Calculated properties

hydroxylated α-cristobalite SiO2(101) (single silanols, 4.9 OH/nm²), band of the symmetric Sn-N stretch of N bonded to two C and Sn (mixed with the skeletal bend at N bonded to two C and Sn; one mode per cell) at the reacting site after the step O-SiMe3* + Sn(NMe2)4 → O-Sn(NMe2)3* + SiMe3(NMe2) (earlier: SiMe3(NMe2) binds at O-H and loses NMe2 as HNMe2), 1.6 nm² cell by DFT (PBEsol) (remark: the product may have lower forms) -> average interatomic distance in the bonds that stretch 2.060 Å